Calculated properties

beta-Si3N4 [P63/m], (0001) surface, 4.4 Å film
functional: HSE06@PBE
conduction band minimum below the vacuum level: 4.1 eV
expt.: Si3N4 (amorphous): electron affinity 2.1 eV

Bi2Br3I3 [Cm], sheet, 1 layer
functional: PBE
remark: doubtful
conduction band minimum below the vacuum level: 3.9 eV

corundum-type lutetium sulfide, (0001) surface, film 12.0 angstroms in thickness
functional: r2SCAN+rVV10
conduction band minimum below the vacuum level: 4.9 eV

ScSbSeTe2, sheet
functional: RPBE
remark: doubtful
conduction band minimum below the vacuum level: 3.3 eV